{"compound": "ordered Sn0.2Si0.8C", "space_group": "P3m1, no. 156", "system": "[1-100]–[11-20] shear strain: +3.38%", "method": "PBE+D3", "calculated smallest direct gap [eV]": 2.273}
{"compound": "rock-salt SrSe", "space_group": "Fm-3m", "system": "+1.2% uniaxial strain along [001]", "method": "GW (G₀W₀@PBE)", "calculated smallest direct gap [eV]": 4.110, "experiment": "unstrained SrSe (NaCl structure, Fm-3m): smallest direct gap 4.47 eV (2 K, at X)"}
{"compound": "cinnabar HgTe", "method": "HSE", "calculated smallest direct gap [eV]": 1.216, "experiment": "HgTe (zincblende, F-43m): band gap 0.0 eV (298 K, zero-gap, direct)"}
{"compound": "WSeTe", "space_group": "P63mc, no. 186", "system": "(0001) biaxial strain, ε = -0.75%", "method": "PBE+D3(BJ)", "calculated smallest direct gap [eV]": 1.394}
{"compound": "zinc blende ZnS", "space_group": "F-43m, no. 216", "system": "(001) biaxial strain, ε = -1%", "method": "DFT-LDA", "calculated smallest direct gap [eV]": 2.141, "experiment": "unstrained ZnS (zincblende, F-43m): band gap 3.68 eV (300 K)"}
{"compound": "LiNbS3", "space_group": "R3c", "system": "-4.5% biaxial strain in the (0001) plane", "method": "PBE0@PBE", "calculated smallest direct gap [eV]": 2.443}
{"compound": "Ge2Bi2Te5", "space_group": "R3m, no. 160", "system": "(0001) biaxial strain, ε = +0.75%", "method": "PBE0", "remark": "doubtful: the step to a band edge, which was taken from another method's bands, may not hold here", "calculated smallest direct gap [eV]": 0.834}
{"compound": "antifluorite Na2Se", "space_group": "Fm-3m, no. 225", "system": "(110) biaxial strain, ε = -1%", "method": "HSE06@PBE", "calculated smallest direct gap [eV]": 2.982}